We ran PBEsol on Ta$_2$PtAl$_3$ in P6$_3$/mmc (on the lattice of Ta2NiAl3) and found that its electron-phonon resistivity at 300 K is 13 uOhm cm. We ran PBEsol on Mg$_2$La$_3$In in Cmmm and found that its electron-phonon resistivity at 300 K is 106 uOhm cm.